DFT results

crystal	symmetry	case	functional	remark	result
ZrRhAl$_2$	P4/mmm	-	r2SCAN	-	density of electronic states g(E) within roughly 0.4 eV on either side of the Fermi level 0.536 states/eV per atom
ordered Zn$_{0.125}$Cd$_{0.125}$Hg$_{0.75}$S$_{0.5}$Te$_{0.25}$Se$_{0.25}$	Cm	-	PET-OMAD-S (machine-learned potential)	-	ΔH$_f$ -0.25 eV per atom
ordered PtGe$_{0.5}$Sn$_{0.5}$ (0 0 1) surface	Pmmn	13.7 Å film	optB88-vdW	-	E$_{vac}$ − E$_F$ 4.44 eV
InGa2P2As	Imm2	-	HSE06	-	cell length a 3.997 angstrom; lattice parameter b 4.012 angstrom; lattice constant c 17.14 angstrom; density ρ 4.725 g/cm^3; mean nearest-neighbour distance 2.428 angstrom; average distance between Ga and its 4 nearest neighbours 2.412 angstrom
Ni$_5$GaSe$_8$	I$\bar{4}$m2	neutral nickel interstitial, 28-atom cell	vdW-DF-cx	-	density of electronic states g(E) within roughly 0.4 eV on either side of the Fermi level 0.669 states/eV per atom
AlB2-type ZrB$_2$	-	-	LDA	-	density of electronic states g(E) within roughly 0.4 eV on either side of the Fermi level 0.104 states/eV per atom
Ta$_4$Nb$_2$C$_3$	P31m	neutral interstitial nitrogen atom, 27-atom cell, from the pure elements	r2SCAN+SOC	doubtful: it includes the strain energy of another functional's geometry	E$_f$ -1.69 eV
ReB2-type RuB2	P63/mmc	(10-10) surface, 5.0 Å film	r2SCAN+rVV10	doubtful	density of electronic states g(E) within roughly 0.2 eV on either side of the Fermi level 0.299 states/eV per atom
ordered Zr$_{1.5}$Ti$_{0.5}$CdAu	P2$_1$/m	-	r2SCAN	-	density ρ 9.679 g/cm^3; mean nearest-neighbour distance 2.886 angstrom; cell length a 6.399 angstrom; lattice parameter b 3.382 angstrom; lattice constant c 14.91 angstrom; interaxial angle β in the conventional cell 90.08 °
MgSc$_3$N	Pm$\bar{3}$m	neutral magnesium vacancy defect, 35-atom cell	BEEF-vdW	-	density of electronic states g(E) within roughly 0.4 eV on either side of the Fermi level 0.876 states/eV per atom
CoAgCu$_2$ (11$\bar{2}$0) surface	R3m	5.2 Å film	PBEsol	-	density of electronic states g(E) within roughly 0.2 eV on either side of the Fermi level 0.754 states/eV per atom; spin polarisation in the vicinity of the Fermi level -47.54 %; largest local spin magnetic moment μ$_{spin}$ 1.849 μ_B
Cd3ZnS4	P-4m2	Hg substituting for Cd (site 2 of 2), 1 in 12	HSE06	-	substitution energy 1.09 eV
Nb$_8$Rh (1 1 0) surface	I4/mmm	13.7 Å film	HSE06	doubtful: it includes the strain energy of another functional's geometry	surface energy 2.63 J m⁻²
Ca$_3$Ag$_2$ (1 0 0) surface	P4/mbm	16.0 Å film	PET-OMAD-S (machine-learned potential)	-	surface energy 0.65 J m⁻²
Ta$_3$V$_2$Mo$_3$ (0 1 0) surface	Immm	11.2 Å film	r2SCAN	-	E$_{vac}$ − E$_F$ 4.75 eV
ordered In$_{0.25}$Ga$_{0.75}$P$_{0.5}$Sb$_{0.5}$	P$\bar{4}$m2	gallium-site boron (next to 4 Sb), 1 in 12	optB88-vdW	-	substitution energy 1.50 eV
In2Ga6As2Bi3Sb3	C2	-	r2SCAN	-	volume 29.9 Å³ per atom
Zr$_3$AgZn$_2$	P4/mmm	neutral zirconium vacancy defect (8-fold site), 24-atom cell, from the pure elements	BEEF-vdW	doubtful: it includes the strain energy of another functional's geometry	E$_f$ 1.55 eV
Y$_3$Au$_2$Zn$_3$ (0 1 0) surface	Cmcm	10.3 Å film	HSE12	-	density of electronic states g(E) within roughly 0.2 eV on either side of the Fermi level 0.493 states/eV per atom
TaNi$_2$Al$_5$ (1 0 0) surface	I4/mmm	5.9 Å film	PBEsol	-	E$_{vac}$ − E$_F$ 4.47 eV
Ca5As4P4	C2/m	neutral Li interstitial, 26-atom cell	r2SCAN	-	theoretical largest energy gap near the Fermi level 1.210 eV; theoretical gap between the highest occupied and lowest unoccupied levels 0.000 eV
Y$_4$AgZn (1 0 1) surface	P4/mmm	10.2 Å film	rev-vdW-DF2	-	E$_{vac}$ − E$_F$ 3.10 eV
La$_2$SnO$_5$ (1 0 0) surface	Pbam	9.8 Å film	PBEsol	-	EA 3.67 eV
RhCo2	Fd-3m	neutral Co vacancy, 24-atom cell, Co-rich	optPBE-vdW	doubtful: it includes the strain energy of another functional's geometry	E$_f$ 0.31 eV
Ti$_5$Se$_4$	I4/m	selenium-site tellurium, 1 in 12	PBEsol	-	substitution energy 1.03 eV
ZrNiSi	P4/nmm	-	TM	doubtful: it includes the strain energy of another functional's geometry	ΔH$_f$ -0.97 eV per atom
YIrBi	P$\bar{6}$2m	-	PET-OMat-S (machine-learned potential)	-	elastic stiffness coefficient c$_{44}$ 47.42 GPa; polycrystalline Poisson's ratio ν (Hill average) 0.316; polycrystalline longitudinal sound velocity 3.737 km s⁻¹; transverse wave speed c$_T$ in a polycrystalline solid 1.940 km s⁻¹; Debye temperature from elastic wave velocities 228.2 K
CsRbCaCl$_4$	-	(100)-oriented film, about 8 Å thick, with Ba for the outermost Ca	r2SCAN	-	valence band maximum below the vacuum level 6.45 eV
Sr$_2$AsI (11$\bar{2}$0) surface	R$\bar{3}$m	18.2 Å film	HSE06	-	valence band maximum below the vacuum level 3.85 eV
Ba$_3$MgAg$_2$ (1 1 0) surface	P4/mmm	11.4 Å film	HSE06	-	theoretical band-gap energy 0.00 eV
Cr$_4$AuGaC$_2$	P$\bar{6}$m2	-	MACE-MPA-0 (machine-learned potential)	without LO-TO splitting	maximum zone-center phonon frequency (no LO-TO splitting) 487 1/cm
Nb$_2$Te	C2/m	-	PBEsol	-	volume 20.2 Å³ per atom